Crystal  System  Theory  Remark  Result
amorphous In2O3  reaction In-O + HF → In-F + H-O of one molecule with one In-O bond, at one 2.05 Å bond picked for a low product, with the attacked In bonded to 5 O, and the leaving O to 3 In at angles of 100° and 141° to the bond, before the molecule comes  r2SCAN+rVV10  a learned potential made the glass  Bader atomic charge Q of the attacked indium centre 1.89 e; Bader charge on the leaving O atom -1.27 e
amorphous InGaZnO4  reaction In-O + H2O → In-OH + H-O of one molecule with one In-O bond, at one 2.09 Å bond picked as typical, with the attacked In bonded to 5 O, and the leaving O to 1 Ga, 1 Zn and 1 In at angles of 102° and 137° to the bond, in the product  r2SCAN+rVV10  a learned potential made the glass; other bonds change too; the attacked bond doesn't fully break; the search may have missed a lower form  Bader atomic charge Q of the attacked indium centre 1.95 e; Bader charge on the leaving O atom -1.32 e; Bader charge on the O atom of the molecule -1.30 e; net atomic charge of the transferred H from Bader analysis 0.63 e